{"compound": "wet cleavage of the Si-O bond of Si(C₆H₅)(OH)₂-OSiH₃ by water, no added acid or base (cluster model of a low-k film or silane monolayer)", "system": "3 further explicit waters, in pure water, associative path", "method": "ωB97M-V/SMD//B3LYP-D4", "remark": "this method missed its lab check", "gas-phase electronic term ΔE‡_gas of the Gibbs energy of activation at 25 °C [kJ mol⁻¹]": 46.5, "solvation part of ΔG_act (continuum model, T = 25 °C) [kJ mol⁻¹]": -11.8, "vibrational zero-point term in the activation Gibbs energy at T = 25 °C [kJ mol⁻¹]": 1.0, "thermal enthalpy contribution to the Gibbs free energy of activation at 25 °C [kJ mol⁻¹]": -4.4, "entropic contribution (−TΔS‡) to the Gibbs free energy of activation at 25 °C [kJ mol⁻¹]": 56.1}
{"compound": "clean (111) surface of iridium", "system": "band of the antisymmetric N-C stretch of CH3 bonded to N (mixed with the rock of CH3 bonded to N; the lower in wavenumber of 2 such; one mode per cell) at the reacting site before the step SiMe3* → SiMe2* + Me* (earlier: SiMe3(NMe2) dissociates at its bond to NMe2), 1.0 nm² cell", "method": "rev-vdW-DF2", "remark": "not checked against measurements", "IR intensity per cell with the field normal to the surface [km/mol]": 0.0}
{"compound": "hydrogenated amorphous silicon, with 10% H (modelled as H12Si108)", "system": "reaction Si-H + HCl → Si-Cl + H2 of one molecule with one Si-H bond, at one 1.5 Å bond picked as typical, with the attacked Si bonded to H at 1.50, Si at 2.38, Si at 2.39 and Si at 2.41 Å, and the leaving H to 1 Si", "method": "r2SCAN on r2SCAN+rVV10 geometries", "remark": "the same calculation in r2SCAN+rVV10 missed its lab check on reaction energies; a learned potential made the glass; some cells of the glass have a lower form", "reaction energy E_rxn (w.r.t. the isolated molecule and bare glass, by-product outgassed, negative if downhill) [eV]": -0.05}
{"compound": "disilicon dinitride oxide (Si₂N₂O)", "space_group": "#36", "system": "Cr-on-Si substitution, charge 0, spin 1, about C1 symmetry, nucleus: O with 1 Si at 1.63 Å and 1 Cr at 1.73 Å, 1.73 Å from the atom with the most spin", "method": "hybrid DFT (HSE06)", "atomic p spin population ρp (PAW sphere) [electrons]": -0.004}
{"compound": "Ti₂CN", "space_group": "#141", "system": "vacancy-assisted diffusion of substitutional Ga on Ti sites, an ordered alloy", "method": "optB86b-vdW on r2SCAN geometries", "remark": "the same calculation in r2SCAN missed its lab check; diffusion in real samples may be far faster", "Ea for diffusion, equilibrium cv, vs. bulk Ti [eV]": 9.83}
{"compound": "bare Al(111)", "system": "surface Al atom (bonded to 6 Al, and to N of the adsorbate; 0.5 Å above the adsorbate-free surface's top heavy atom) beside intact adsorbed SiH3(NMe2), coverage 0.91 per nm²", "method": "r2SCAN ΔSCF on r2SCAN+rVV10 geometries", "remark": "its lab check passed, but had no case like this", "Al 2p3/2 BE (vs. EF, one-point calibration to experiment) [eV]": 73.10, "XPS chemical shift of Al 2p3/2 from the substrate component [eV]": 0.45, "initial-state contribution to the substrate-referenced aluminum 2p3/2 binding-energy shift [eV]": 0.51, "Al 2p3/2 XPS shift due to final-state effects, measured from the substrate's own peak [eV]": -0.06}
{"compound": "baddeleyite (zirconia)", "system": "interstitial N atom, net spin 0 μB at charge +3 and 1 μB at charge +2", "method": "DD-r2SCAN", "remark": "from an extrapolated curve; such barriers missed their lab check, and real ones can be far lower", "classical electron capture barrier at charge +3 from the configuration coordinate diagram [eV]": 2.10}
{"compound": "amorphous Al₂O₃ bearing F, in a rearranged configuration", "system": "one impact of a neutral 25 eV H atom, incident along the normal, on a line that passes 1.32 Å from F 0.7 Å above the top and 1.45 Å from Al 0.5 Å below the top, slab at 0 K, depths below the host's highest atom, negative above it", "method": "r2SCAN molecular dynamics", "remark": "one trajectory, not a mean; a learned potential made the glass", "distance between the projectile and the closest atom at time 0.1 fs [Å]": 2.85, "distance between the projectile and the closest atom at time 1 fs [Å]": 2.31, "distance between the projectile and the closest atom at time 2 fs [Å]": 1.83, "distance between the projectile and the closest atom at time 2.9 fs [Å]": 1.47, "distance between the projectile and the closest atom at time 3.8 fs [Å]": 1.35, "distance between the projectile and the closest atom at time 4.7 fs [Å]": 1.48}
{"compound": "gas-phase dissociative ionization e⁻ + Sc(NH2)(NEtMe)2 → Sc(NH2)(NEtMe) + NEtMe⁺ (rearranged) + 2 e⁻", "method": "r2SCAN-D4//ωB97X-D3(BJ)", "remark": "not checked against measurements", "thermochemical onset at 0 K [eV]": 8.88}
{"compound": "an adlayer of CHC on Rh(100)", "system": "1.16 nm² cell", "method": "rev-vdW-DF2", "ΔEf per adsorbate at 0.9 nm^-2 vs. CH₄(g) and H₂(g), mean [eV]": 1.78, "ΔEf per adsorbate at 3.4 nm^-2 vs. CH₄(g) and H₂(g), mean [eV]": 1.81, "ΔEf per adsorbate at 5.2 nm^-2 vs. CH₄(g) and H₂(g), mean [eV]": 1.88, "ΔEf per adsorbate at 6.9 nm^-2 vs. CH₄(g) and H₂(g), mean [eV]": 1.94, "ΔEf per adsorbate at 7.7 nm^-2 vs. CH₄(g) and H₂(g), mean [eV]": 2.24, "ΔEf per adsorbate at 8.6 nm^-2 vs. CH₄(g) and H₂(g), mean [eV]": 2.51}
{"compound": "reaction SiH2I2* → SiH2I* + I* on Si-terminated IrSi(011) (axes b < a < c) precovered with 2.5 CH2CHCH2 per nm²", "system": "1.57 nm² cell", "method": "optB88-vdW//rev-vdW-DF2", "remark": "the same calculation in rev-vdW-DF2 missed its lab check on clean surfaces' barriers; the saddle is mainly another motion than the bond's breaking; it binds differently on the clean surface; the clean surface's value is doubtful", "change in apparent activation energy relative to the clean surface, both measured from the gas phase [eV]": 0.76}
{"compound": "solid Gd(C13H32N3Si2)2(C6H16NSi) (C13H32N3Si2 has SMILES CC(C)N=C([N-]C(C)C)N([Si](C)(C)C)[Si](C)(C)C, C6H16NSi has SMILES CC(C)[N-][Si](C)(C)C)", "system": "molecular crystal, space group P21/c, 4 formula units per primitive cell, hypothetical packing copied from the Ce analogue", "method": "PBE0-D4//rev-vdW-DF2", "remark": "the same calculation in rev-vdW-DF2 missed its lab check on differences between like compounds", "E_sub (no ZPE or thermal corrections) [kJ mol⁻¹]": 148.4, "subl. enthalpy (298 K, ΔE_static − 2RT approximation) [kJ mol⁻¹]": 143.5, "D4 contribution to ΔE_sub (static) [kJ mol⁻¹]": 189.8}
{"compound": "thermal ALD of Ti5Si3 on Si/Ti-terminated Ti5Si3(0001) from Ti(N(CH3)2)2Cl2, then SiH4", "system": "doses: 10 Pa for 2 s then 100 Pa for 10 s, with 5 s purges", "method": "a mean-field microkinetic model on r2SCAN+rVV10//rev-vdW-DF2 (worse than guessing on published processes)", "remark": "this model missed its lab check; growth from the precursor alone may be false; the model has no sink for the precursor's carbon, so any that stays limits growth; no growth of Ti5Si3, with solid SiC favoured; that may be false, as this functional puts deposition too far uphill; the precursor alone deposits more if its residues can form a compound", "net Si GPC at 400 °C [atoms/nm²]": 0.00, "net Ti GPC at 400 °C [atoms/nm²]": 0.00}
{"compound": "amorphous In-Zn-O with In:Zn = 5:1", "system": "In atom (bonded to 6 O; 3.83 Å from the defect) at an O vacancy (charge +2; the missing O was bonded to 3 In and 1 Zn; nearest metals Zn at 1.3 Å, In at 2.3 Å, In at 2.4 Å, In at 2.9 Å and Zn at 3.2 Å)", "method": "DFT (r2SCAN)", "remark": "not checked against measurements; a learned potential made the glass; includes a lasting rearrangement of the glass; without the cell's charged background, about 0.2 eV higher per unit of positive charge; with the core hole its sign may differ", "initial-state In 1s core-level shift (CLS) from the mean In binding energy in the defect-free film [eV]": 0.16, "In 1s BE shift (initial state only, same atom, defective minus pristine) [eV]": 0.06}
{"compound": "aqueous [Ru(C2H3O2)2(OH)(H2O)3]", "system": "octahedral, doublet, ligand bound by 2 carboxyl O; ligand, in any protonation state: acetate", "method": "B3LYP-D4/C-PCM with no outer waters", "shortest Ru–O(carboxyl) bond length [Å]": 2.028, "maximum Ru–O(carboxyl) bond distance [Å]": 2.066, "ruthenium–hydroxide bond length [Å]": 1.934, "shortest bond distance between ruthenium and an aqua ligand [Å]": 2.103, "longest Ru–water bond distance [Å]": 2.127}
{"compound": "monoclinic hafnium oxide", "space_group": "#14", "system": "Zr-Zr pair (Zr_Hf–Zr_Hf), charge -1, spin 1/2, about C1 symmetry, nucleus: Hf with 7 O at 2.05 to 2.24 Å, 3.43 Å from the atom with the most spin", "method": "hybrid DFT (HSE06)", "remark": "hardly checked against measurements for such a metal; the isotropic part lacks core polarization", "A_iso(¹⁷⁷Hf) [MHz]": 16.0, "dipolar ¹⁷⁷Hf hyperfine coupling constant T (A∥ = a_iso + 2T) [MHz]": -0.72}